AM05 gives Y2B2O4SeS (space group #8) (remark: doubtful) a harmonic mean of the directional hole effective masses of 0.795 m_0.

GGA-PBEsol gives NbTiSi (space group #107) a heat of formation of -0.50 eV/atom.

mBEEF gives ZnBeS2 (space group #115) a volume of 16.9 Å³/atom.

rev-vdW-DF2 predicts that Sn2WS2Se4 (space group #156) (remark: doubtful: it includes the strain energy of another functional's geometry) has a heat of formation of -0.31 eV/atom.

r2SCAN meta-GGA predicts that ordered Sn0.6Si0.1Ge0.3 (space group #160) has a largest normal-mode wavenumber at the simulation cell's Brillouin-zone center of 355.5 cm⁻¹ and an E_mix (ref. Sn3Ge2 and Sn3Si2, both R3m) of -0.625 meV atom⁻¹.

B3LYP gives RhYTe (space group #216) a calculated smallest direct gap of 1.337 eV.

SevenNet-0 (machine-learned potential) predicts that RuCaO4 (space group #88) has a lowest zone-center optical phonon frequency (negative if imaginary) of 111.2 cm⁻¹.

PET-OMat-S (machine-learned potential) gives CaRu2Sb2 (space group I4/mmm) a Voigt–Reuss–Hill shear modulus of 34.05 GPa, a Hill-averaged Young's modulus of 89.89 GPa, an elastic stiffness coefficient c11 of 146.1 GPa, an elastic stiffness coefficient c12 of 66.77 GPa, an elastic stiffness coefficient c13 of 51.21 GPa and an elastic stiffness coefficient c33 of 123.8 GPa.